First-principles data

Ce₃NpZr₂N₆ (C2/m, no. 12); r²SCAN; ΔHf: -1.8 eV atom⁻¹
Li₆Ho(BO₃)₃ (P2₁/c, no. 14); r²SCAN; ΔHf: -2.7 eV atom⁻¹
SrLaIr4 (F-43m); r²SCAN; ΔHf: -0.6 eV atom⁻¹
AgZn4Al (F-43m); r²SCAN; ΔHf: 0.1 eV atom⁻¹
ordered Cs₀.₅Na₀.₅BH₄ (R3̄m, no. 166); r²SCAN; ΔHf: -0.4 eV atom⁻¹
Ra₂AgO₃ (Immm, no. 71); r²SCAN; ΔHf: -1.9 eV atom⁻¹
SbSCl₉ (C2/m, no. 12); r2SCAN+rVV10; ΔHf: -0.7 eV atom⁻¹
Ba₃CeCrS₆ (R3̄c, no. 167); r2SCAN+rVV10; ΔHf: -2.2 eV atom⁻¹
AlTi₄S₈ (R3̄m, no. 166); r²SCAN; ΔHf: -1.5 eV atom⁻¹
Ca2SCl2 (R-3m); r2SCAN+rVV10; ΔHf: -2.7 eV atom⁻¹
CoPd (Cmmm, no. 65); r²SCAN; ΔHf: 0.1 eV atom⁻¹
Ag2As3Se6 (C2/m); r²SCAN; ΔHf: -0.1 eV atom⁻¹
Sr₂Pd₄Bi₃ (Cmce, no. 64); r²SCAN; ΔHf: -0.6 eV atom⁻¹
NaPdNp₂S₄ (Cmcm, no. 63); r²SCAN; ΔHf: -1.7 eV atom⁻¹
LiAc₂TaS₆ (R3̄, no. 148); r²SCAN; ΔHf: -1.9 eV atom⁻¹
Sr₆Ca₂CuCo₇O₂₄ (P1, no. 1); r2SCAN+U; ΔHf: -1.8 eV atom⁻¹